According to r2SCAN+rVV10, the reaction Si-Si + HF → Si-F + H-Si of one molecule with one Si-Si bond in amorphous SiO_x (x = 1.75) in a supercell of composition Si40O70 (at one 2.32 Å bond picked as typical, with the attacked Si bonded to 3 O and 1 Si, and the leaving Si to 3 O and 1 Si at angles of 104°, 114° and 115° to the bond, with the molecule beside it, before it reacts) (remark: the glass is a bond-switching model) has a Bader charge of the attacked Si of 2.54 e, a Bader charge of the leaving Si of 2.52 e, a Bader charge of the molecule's F of -0.80 e and a Bader charge of the transferred H of 0.76 e. At the RPBE//rev-vdW-DF2 level, the Langmuir–Hinshelwood step EtCp_ad + O_ad → cyclo[C(CH2CH2)CHCHCHCH]_ad + OH_ad on Ru(10-11) (remark: not checked against measurements) shows a reaction energy (each species adsorbed separately) of 0.48 eV.